First-principles data

Formula; Space group; System; Method; Remark; Result
intermetallic LaSc5Rh4(1 1 0) surface; No. 123; 9.1 Å thick film; r2SCAN+SOC; doubtful: it includes the strain energy of another functional's geometry; E_surf 1.42 J m⁻²
intermetallic Ti2NiZn5(1 0 0) surface; No. 139; 7.7 Å thick film; DFT-HSE06; -; calculated electronic band gap 0.00 eV
intermetallic Ag2CuAl2(11-20) surface; No. 160; 5.7 Å thick film; DFT-r2SCAN; -; "avg. NN distance r_NN 2.564 Å; slab thickness d between the centres of the outermost atoms 4.308 Å; smallest interatomic separation 2.419 Å"
AuPS2; No. 6; -; HSE06+D3; -; calculated smallest direct gap 1.716 eV
lanthanum iridium germanide (LaIrGe); -; thin film exposing the (001) face, thickness t ≈ 10 Å (ordered-cell indices), Sc substitution at the outermost La sites; DFT-PBEsol; -; "avg. NN distance r_NN 2.510 Å; vertical distance between the top and bottom atoms 8.258 Å; minimum distance d_min from a substitution site to any atom in the rest of the slab 2.626 Å"
Cd8S4SeTe3; P1; -; DFT-r2SCAN; -; "cell parameter a 4.362 Å; b-axis lattice constant 8.358 Å; c 13.54 Å"
intermetallic PdGaAl(1 0 0) surface; No. 107; 10.0 Å thick film; DFT-r2SCAN; -; "avg. NN distance r_NN 2.576 Å; slab thickness d between the centres of the outermost atoms 8.499 Å; smallest interatomic separation 2.527 Å"
Ru2IrCo; P-6m2; Ni substituting for Ir, 12.5% Ni; DFT-PBEsol; -; "cell parameter a 2.662 Å; c 16.59 Å; ⟨d⟩ from the doped site to its 12 NNs 2.648 Å; relative change in volume per atom -0.885 %"